When N on Al's site in wurtzite AlN (P63mc) (net spin 1 μB at charge -1 and 2 μB at charge -2) is calculated with HISS (remark: from an extrapolated curve; such values missed their lab check), the structural relaxation energy of the q = -2 state from the atomic positions of the q = -1 state is 4.67 eV.
When an ordered monolayer of the carboxylic acid C19H38O2 (R-COOH → RCOO* + ½ H2, R = octadecyl) on adsorbate-free Mo(110) surface (3.58 molecules per nm², 1 per cell) is calculated with r2SCAN+rVV10 on rev-vdW-DF2 geometries (remark: not checked against measurements), the WF of the uncoated surface is 4.76 eV.
When germanium on an aluminum site at a coherent twin boundary (CTB) on (111) in Al3Sc (Pm-3m) (a mirror twin) is calculated with RPBE on rescaled r2SCAN geometries (VASP) (remark: not checked against measurements), the segregation energy at the site closest to the fault plane (negative = bound) is -0.091 eV.
When SiF(ads) on CoSi(100), mixed Co–Si termination (1.17 nm² cell) is calculated with rev-vdW-DF2 (remark: not checked against measurements), the coverage-dependent average formation energy per adsorbate, θ = 0.9 nm⁻², relative to HF, SiH4 and H2 in the gas phase is -1.49 eV, the coverage-dependent average formation energy per adsorbate, θ = 3.4 nm⁻², relative to HF, SiH4 and H2 in the gas phase is -1.83 eV, the coverage-dependent average formation energy per adsorbate, θ = 5.1 nm⁻², relative to HF, SiH4 and H2 in the gas phase is -1.81 eV, the coverage-dependent average formation energy per adsorbate, θ = 6.8 nm⁻², relative to HF, SiH4 and H2 in the gas phase is -1.83 eV, the coverage-dependent average formation energy per adsorbate, θ = 8.5 nm⁻², relative to HF, SiH4 and H2 in the gas phase is -1.79 eV and the coverage-dependent average formation energy per adsorbate, θ = 10.2 nm⁻², relative to HF, SiH4 and H2 in the gas phase is -1.76 eV.
When the fragmentation of cyclo[C(CH2CH3)(SiI2)CHCHCHCH] into EtCp and SiI2 (all species adsorbed) on the (100) plane of delta-phase Ni2Si (Ni termination, axes ordered b < a < c) is calculated with r2SCAN+rVV10//rev-vdW-DF2 (remark: not checked against measurements; a bond is so stretched that an adsorbate may be little more than its pieces), the ΔE_r (each adsorbed species calculated separately) is -0.59 eV.
We ran HSE06 on r2SCAN geometries on an O atom (bonded to 2 In and 1 Ga; 2.95 Å from the defect) at an O vacancy holding one H (charge +1; as H on metal; the missing O was bonded to 1 In, 1 Ga and 2 Zn; nearest metals Ga at 1.8 Å, Zn at 2.0 Å, Zn at 2.4 Å, In at 2.6 Å and Zn at 3.5 Å) in amorphous InGaZnO_x (In/Ga/Zn molar ratio 2/1/3) (remark: such values missed their lab check; a learned potential made the glass; the sign means little, as η is near 1) and found that its ¹⁷O NMR quadrupolar coupling parameter C_Q is 4.44 MHz.
We ran rev-vdW-DF2 on the dissociation of adsorbed C2H5 into adsorbed C2H4 and H on Ru(10-15) (remark: this method missed its lab check) and found that its energy barrier for the surface reaction from the adsorbed initial state is 0.10 eV.
When the gas-phase dissociation ScCl3(OH2) → ScCl3 + H2O is calculated with CCSD(T)//ωB97X-D3(BJ) (remark: not checked against measurements), the bond strength (BDE, 0 K) is 1.31 eV.
We ran r2SCAN+rVV10 on the reaction [C4H12NSi]* + Mo(cht)(CO)3 → [C4H12NSi]Mo(cht)(CO)2* + CO (Mo(cht)(CO)3 = tricarbonyl(cycloheptatriene)molybdenum) at a full inhibitor layer of bis(dimethylamino)dimethylsilane (bound by SiMe2(NMe2)2 + H* → SiC4H12N* + C2H7N; 1.8 per nm²), less one molecule per cell, on a-Al2O3 (7.2 OH/nm²) (1.11 nm² cell) (remark: not checked against measurements; from a constrained structure, not a true saddle; one patch of a glass that a learned potential made; the constraint may raise the top; the slab has a lower form) and found that its E_TS − E(separated reactants) is 0.68 eV and its ΔE‡ (from the adsorbed state) is 1.83 eV.
We ran DFT-r2SCAN on an O atom (bonded to 4 In; 3.28 Å from the defect) at an O vacancy holding one H (charge +1; as H on metal; the missing O was bonded to 3 In; nearest metals In at 1.6 Å, In at 2.2 Å, In at 2.4 Å, In at 3.1 Å and In at 3.8 Å) in In2O3 in the amorphous phase (remark: not checked against measurements; a learned potential made the glass; includes a lasting rearrangement of the glass; without the cell's charged background, about 0.2 eV higher per unit of positive charge; with the core hole its sign may differ) and found that its initial-state oxygen 1s core-electron binding energy minus its mean value in the film without defects is -0.03 eV and its O 1s binding energy shift in the initial-state approximation, relative to the same atom without the defect is -0.03 eV.
We ran DFT-r2SCAN on Pd2B (Pnnm) (remark: not checked against measurements) and found that its squared Drude plasma frequency (ħω_p)² along a is 35.6 eV², its ħ²ω_p² (Drude, E ∥ b) is 49.5 eV² and its c-axis Drude plasma energy squared is 17.0 eV².
When a Cl atom (bonded to Hf of the surface) of reacted SiMe3Cl (split into C3H9Si (on O) and Cl (on Hf)) on HfO2(001) (monoclinic, fluorinated, bridging F: 7.6 nm⁻²) (coverage 0.95 per nm²) is calculated with HSE06 ΔSCF on r2SCAN+rVV10 geometries (remark: its lab check passed, but had no case like this; one of several forms of this termination; the surface is metastable, as it has a lower form; other products may be lower), the Cl 2p3/2 core-level binding energy (CLBE, from the surface's pre-adsorption vacuum level, aligned to one measured peak) is 203.64 eV.
When cyclo[C(C)CCHCHCH] adsorbed on Rh(211) is calculated with r2SCAN+rVV10//rev-vdW-DF2 (remark: the same calculation in rev-vdW-DF2 missed its lab check; the slab's lower magnetic state isn't used), the energy of formation from CH4(g) and H2(g) is 6.52 eV.
When a freestanding (100) thin film (t = 0.64 nm) of Mo2N (I4_1/amd) (3 atomic layers, 300 K, current along [001]) is calculated with DFT-r2SCAN (remark: not checked against measurements), the ballistic conductance normalised to width is 4.63 G₀/nm, the ballistic Landauer conductance per cross-sectional area G/A is 0.562 ×10¹⁵ S/m², the area-normalized ballistic conductance relative to bulk is 0.659 and the (σ/τ)/(σ/τ)_bulk at equal constant τ is 0.451.
When the gas-phase dissociative electron attachment e⁻ + InH3(NHMe2) → InH3⁻ + HNMe2 is calculated with PBE0-D3(BJ)//ωB97X-D3(BJ) (remark: not checked against measurements), the thermodynamic energy threshold E_thr at 0 K is 0.30 eV.
We ran LAK ΔSCF on r2SCAN geometries on a Hf atom (bonded to 5 O at 1.96 to 2.29 Å, 1 H at 2.07 Å and 1 N at 2.29 Å; bonded to the added H; 2.5 Å into the monoclinic HfO2(010) from the electrode's outer plane) at interstitial H (1.7 Å into the monoclinic HfO2(010) from the electrode's outer plane) in a stack of monoclinic HfO2(010) between TiN(001) electrodes (remark: atoms' shifts narrowly missed their lab check; one small model of the interface; the stack has a lower, rebuilt form; includes a wider rearrangement of the stack; atoms move off their sites; a final state screened by an electron from the metal, up to 1 eV under the poorly screened one; the oxide's binding energies are probably too high) and found that its shift in Hf 4f core-electron binding energy (CEBE) on going from HfF4 gas (vacuum-level zero) to the solid (Fermi-level zero) is -8.23 eV.
When CuAl(110) surface (C2/m) (outer planes as cut: Al/Cu/Cu/Cu at depths of 0.0/0.2/0.6/1.0 Å, axes: 12.1 × 4.1 × 6.9 Å) is calculated with r2SCAN+rVV10//rev-vdW-DF2 (remark: not checked against measurements), the γ_surf (at mid-range chemical potentials) is 1.87 J/m2.
We ran transition-state theory on optB88-vdW//r2SCAN+rVV10 (no better than guessing on published processes) on the initial uptake of bis(cyclopentadienyl)dimethylhafnium after the inhibitor acetic acid (100 Pa; a layer with a one-molecule gap in each cell wherever it stays) on bare W(110) vs. a-SiO2 (4.1 OH/nm²) (precursor at 10 Pa) (remark: r2SCAN+rVV10 missed its lab check on sticking probabilities; first steps on ideal surfaces, not a film's selectivity; one patch of a glass that a learned potential made; the slab has a lower form; this approach missed its lab check on selectivity; uptake on SiO2 may be too low; uptake on W(110) may be too low) and found that its orders of magnitude by which uptake on W(110) is faster than on SiO2 at 150 °C is -45.0.
We ran DFT-r2SCAN on F on O's site in amorphous In-Zn oxide (In:Zn = 1:5) (charge -1, as a fluoride ion, with two electrons trapped near it, with F bonded to Zn at 2.01 Å, Zn at 2.06 Å, Zn at 2.20 Å) (remark: a learned potential made the glass; in a larger cell the conduction band may take its electrons) and found that its highest harmonic vibrational frequency of the defect atoms (host fixed) is 346 cm-1 and its Bader charge of that F is -0.81 e.
We ran DFT-PBEsol on the band of the Si-C stretch of CH3 bonded to Si (mixed with the skeletal bend at Si bonded to C and three N; rock of CH3 bonded to Si; the lower in wavenumber of 2 such; one mode per cell) at the reacting site after the step N-H* + SiMe2(NMe2)2 → N-SiMe(NMe2)2* + CH4 on β-Si3N4(0001) with 6.0 NH2 and 6.0 NH per nm² (1.5 nm² cell) (remark: not checked against measurements; the product may have lower forms) and found that its infrared band strength per cell for out-of-plane polarisation is 3.9 km/mol.
We ran DFT-r2SCAN on the coincidence interface of Ru(0001) with bcc Ta(110) (matched at 6:5 surface cells, rotated by 19.5°, Ta strained by 0.2% and -1.8%) (remark: not checked against measurements; an idealized interface) and found that its W_cl inside Ru (interfacial Ru layer stays attached) is 4.83 J/m2.
We ran PBEsol on r2SCAN geometries on an excess Ru atom in non-crystalline La2O3 (mean over cells' lowest sites) (remark: not checked against measurements; a learned potential made the glass; this method may prefer other sites) and found that its E(4+/3+) - E_VBM is 0.72 eV, its E(3+/2+) - E_VBM is 1.52 eV, its E(2+/+) - E_VBM is 2.00 eV and its E(+/0) - E_VBM is 2.32 eV.
When the reaction H2O(g) → OH* + H* (dissociative adsorption) at two top atoms that surface each other across a trough (bare Si and bare Si) on H/Si(110) surface, H-covered everywhere but the reaction site (1.25 nm² cell) is calculated with r2SCAN+rVV10, the new O-Si bond length in the product is 1.67 Å and the new H-Si bond length in the product is 1.49 Å.
We ran r2SCAN+rVV10//rev-vdW-DF2 on the reaction Ta(NH)Br3* + H* → Ta(NH)Br2* + HBr* on N-terminated ε-TaN(10-11) (remark: the same calculation in rev-vdW-DF2 missed its lab check; the path may rise further; only an estimate, as no saddle converged) and found that its activation energy relative to the separately adsorbed reactants is 4.66 eV.
We ran DFT-r2SCAN on an O atom (bonded to 1 In, 1 Ga and 1 Zn at 1.82 to 2.11 Å) in low-density a-InGaZnO4 model with ρ = 5.24 g·cm⁻³ (defect-free, quenched sample 6) (remark: such values missed their lab check; a learned potential made the glass) and found that its ¹⁷O NMR quadrupolar coupling parameter C_Q is 3.24 MHz and its asymmetry parameter η of the electric field gradient tensor is 0.62.
When Al(CH3CH(CH2)CH3)I2 on the Al-terminated Al3Ti(110) surface is calculated with detailed balance with unit sticking on RPBE//rev-vdW-DF2 (remark: the same calculation in rev-vdW-DF2 missed its lab check on binding energies; an adsorbate has partly split; some starts fell apart, so it may be short-lived), the log10 k_des (s⁻¹) at 200 °C is 9.9, the log10 k_des (s⁻¹) at 300 °C is 11.3 and the log10 k_des (s⁻¹) at 400 °C is 12.2.
We ran PBEsol + defect scattering theory on a Ge-for-Ru substitution in RuAl (Pm-3m) (remark: not checked against measurements) and found that its specific residual resistivity (dilute limit) is 7.27 μΩ cm per at.%.
We ran rev-vdW-DF2 on a 2-atom Sn cluster on bare GaN(10-10) (lowest form found, unreacted with the surface) (remark: the same calculation in r2SCAN+rVV10 missed its lab check; the program warned about an electronic state) and found that its cohesive energy per atom of the adsorbed cluster, including its bonding to the surface, vs. free atoms (positive = bound) is 3.16 eV.
When the reaction Ge2H6(g) + H* → GeH3* + GeH4(g) (exchange with a surface group; the two bonds swap partners) at a surface Si atom on H-terminated Si(001)-(2×1) with one subsurface P atom directly below the reaction site (2.36 nm² cell) is calculated with r2SCAN+rVV10 (remark: not checked against measurements), the adsorption energy before reaction, E(adsorbed) − E(separated) is -0.33 eV, the energy of reaction between isolated reactants and isolated products is -0.14 eV, the E_rxn with the gaseous product still adsorbed, relative to the separated reactants is -0.35 eV and the desorption energy of the gaseous product is 0.21 eV.
We ran harmonic transition-state theory on optB88-vdW//rev-vdW-DF2 on the elementary step N2H4* + F* → NH2NH* + HF* on Ir(211) (remark: the same calculation in rev-vdW-DF2 missed its lab check on barriers) and found that its log10 k_fwd (s⁻¹ per site, unit coverages) at 200 °C is 10.5, its log10 k_fwd (s⁻¹ per site, unit coverages) at 300 °C is 10.9, its log10 k_fwd (s⁻¹ per site, unit coverages) at 400 °C is 11.1 and its common logarithm of the rate constant of the back reaction in s⁻¹ per site, at 300 °C and unit coverages is 12.8.
We ran HSE06 ΔSCF on r2SCAN+rVV10 geometries on a Si atom (bonded to 4 Cl, and to O of the surface) of intact adsorbed SiCl4 on (111) facet of MgO, hydroxylated to 13.1 bridging OH per nm² (coverage 1.09 per nm²) (remark: its lab check passed, but had no case like this; a bond of the surface opens) and found that its Si 2p3/2 core-level binding energy (CLBE, from the surface's pre-adsorption vacuum level, aligned to one measured peak) is 106.38 eV.
We ran RPBE//rev-vdW-DF2 on surface-bound SiH2 on silicon-terminated NbSi2(10-12) (remark: the same calculation in rev-vdW-DF2 missed its lab check) and found that its energy of formation from SiH4(g) and H2(g) is -0.47 eV.